compound & symmetry & functional & remark & magnetic moment per atom [μB per atom] \\
\hline
ZrSiB & Cmcm & r2SCAN & - & 0.00 \\
Rb2CrCl4 & Cmce & r2SCAN+U+rVV10 & the magnetic order is undecided & 0.57 \\
tetragonal Sr$_3$Nb$_4$O$_{12}$ (strontium niobium oxide) & P4/mmm & r2SCAN & the magnetic order is undecided & 0.00 \\
cubic Ba2 Ni1 O6 Sb1 & Fm$\bar{3}$m & r2SCAN+U & - & 0.10 \\
LiNdTiO4 & P4/nmm & r2SCAN & 4f moments left out & 0.00 \\
tetragonal O8 S1 Se1 Th1 & I$\bar{4}$m2 & r2SCAN & - & 0.00 \\
monoclinic O3 Se1 Sr1 & P2$_1$/m & r2SCAN+rVV10 & - & 0.00 \\
monoclinic OsVF$_8$ (osmium vanadium fluoride) & C2/m & r2SCAN+U & the magnetic order is undecided & 0.00 \\